Q: What does r2SCAN give for Fe2Si (space group P-3m1, no. 164) ((0001) biaxial strain, ε = +1%)?
A: The total magnetic moment per atom is 1.23 μB/atom.

Task: estimate the LAK result for CoGa2LaZn (space group I-4m2, no. 119).
Answer: total magnetic moment per atom 0.34 μB/atom

When unstrained Co2MnSi (Fm-3m) is measured, the saturation moment per atom is 1.27 μB.
Task: estimate the PBEsol result for Heusler Co2MnSi (space group Fm-3m, no. 225) ((110) biaxial strain, ε = +1.5%).
Answer: total magnetic moment per atom 1.25 μB/atom

Task: estimate the PBEsol result for CoPdNi2In (space group P3m1).
Answer: total magnetic moment per atom 0.54 μB/atom

Q: What does optB86b-vdW give for Ba2IrBiO6 (space group P-1)?
A: The total magnetic moment per atom is 0.20 μB/atom.

Task: estimate the r2SCAN+rVV10 result for TiMnTe4 (space group P-3m1) (at 1 GPa).
Answer: total magnetic moment per atom 0.51 μB/atom

Task: estimate the WC result for Co5Fe (space group P-62m, no. 189).
Answer: total magnetic moment per atom 1.68 μB/atom

Task: estimate the PBEsol+SOC result for CoPtCu10 (space group C2/m) (at 6 GPa).
Answer: total magnetic moment per atom 0.10 μB/atom

Task: estimate the HSE06 result for AuCa2Co3 (space group R-3m, no. 166) ((10-10) biaxial strain, ε = -1%).
Answer: total magnetic moment per atom 0.72 μB/atom

Q: What does r2SCAN give for Al2FeY (space group Cmcm, no. 63)?
A: The total magnetic moment per atom is 0.53 μB/atom.

Q: What does OFR2 give for CsCl-type AlFe?
A: The total magnetic moment per atom is 0.34 μB/atom.

Task: estimate the PBEsol result for L21 InMnPd2.
Answer: total magnetic moment per atom 1.04 μB/atom

Task: estimate the HSE06+D3(BJ) result for VIn3O4Cl4 (space group Fmm2).
Answer: total magnetic moment per atom 0.17 μB/atom

Q: What does HISS give for CeHg (space group Pm-3m, no. 221)?
A: The total magnetic moment per atom is 0.71 μB/atom.

Q: What does PBEsol give for Bi2CuO6Ru (space group R3, no. 146) (remark: not the ground state)?
A: The total magnetic moment per atom is 0.12 μB/atom.

Q: What does WC give for BaTiMnAs2O (space group Pmmm)?
A: The total magnetic moment per atom is 0.51 μB/atom.

Task: estimate the PBEsol+U result for F6FeLa (space group Fm-3m, no. 225) ((110) biaxial strain, ε = +1.6%).
Answer: total magnetic moment per atom 0.62 μB/atom

Task: estimate the LDA result for Co3HfZn2 (space group P4/mmm, no. 123).
Answer: total magnetic moment per atom 0.00 μB/atom

Task: estimate the r2SCAN result for DyNaS2 (space group R-3m, no. 166).
Answer: total magnetic moment per atom 1.25 μB/atom

When unstrained B2Mn (AlB2 type, P6/mmm) is measured, the saturation moment per atom is 0.0633 μB.
Q: What does HSE06 give for AlB2-type B2Mn (space group P6/mmm, no. 191) (sheared by +3.38% between the [0001] and [11-20] axes)?
A: The total magnetic moment per atom is 0.00 μB/atom.

Task: estimate the HSE06 result for TiVTa2O8 (space group Imm2).
Answer: total magnetic moment per atom 0.25 μB/atom

Q: What does WC give for AgMnInTe3 (space group P1) (+3% biaxial strain in the (100) plane, other dimensions held)?
A: The total magnetic moment per atom is 0.00 μB/atom.

Task: estimate the r2SCAN+D3(BJ) result for HfSe3TeV (space group P3m1, no. 156).
Answer: total magnetic moment per atom 0.20 μB/atom

Task: estimate the HSE06 result for CuFeSe2 (space group P-4m2) (remark: not the ground state).
Answer: total magnetic moment per atom 1.24 μB/atom